Computed values

| Formula | Case | Method | Remark | Result |
|---|---|---|---|---|
| unpassivated, adsorbate-free Ge(001) surface, 2×1 | reaction GeH4(g) → GeH3* + H* (dissociative adsorption; GeH3 goes to the Sn atom and H to the Ge atom) at the two atoms of one dimer (bare Ge and bare Sn), 2.56 nm² slab cell | HSE06-D3(BJ)//r²SCAN+rVV10 | r2SCAN+rVV10 missed its lab check on barriers; the saddle covers only part of the step | activation energy from the adsorbed state 0.53 eV; apparent barrier referenced to separated reactants 0.02 eV |
| β-Si<sub>3</sub>N<sub>4</sub>(0001) surface with OH and NH densities of 6.0 and 6.0 nm⁻², respectively | reaction Hacac → acac* + H* (by O-H scission, opening one of the surface's Si-N bonds; Hacac = acetylacetone (enol)), lateral cell area: 1.50 nm² | r²SCAN+rVV10 | this method missed its lab check on barriers; the slab has a lower form | activation barrier from the adsorbed state 2.08 eV; transition-state energy referenced to the reactants at infinite separation 1.27 eV |
| otherwise H-covered Si(001)-2×1, strained by +1.5% in its plane | reaction Cl* + H* → HCl(g) (recombinative desorption) at the two atoms of one dimer (Si-Cl and Si-H), 2.44 nm² cell | HSE06-D3(BJ)//r²SCAN+rVV10 with a ωB97M-V cluster correction | r2SCAN+rVV10 missed its lab check on barriers; a bare dimer is flat rather than buckled in some state; no saddle was found; on this stretched face a flat dimer may be lower | reaction barrier 3.12 eV |
| methylated a-SiO<sub>2</sub> representing SiOCH, with surface densities of 2.8 nm⁻² for Si-CH<sub>3</sub> and 1.4 nm⁻² for OH | reaction O-H* + Ru(EtCp)(dmpd) → O-Ru(EtCp)* + Hdmpd (Ru(EtCp)(dmpd) = (2,4-dimethylpentadienyl)(ethylcyclopentadienyl)ruthenium), lateral cell area: 1.45 nm² | HSE06-D3(BJ)//r²SCAN+rVV10 | r2SCAN+rVV10 missed its lab check on barriers; one patch of a glass that a learned potential made; the saddle may be that of another motion; the slab may have a lower form | activation barrier from the adsorbed state 1.37 eV; transition-state energy referenced to the reactants at infinite separation 0.33 eV |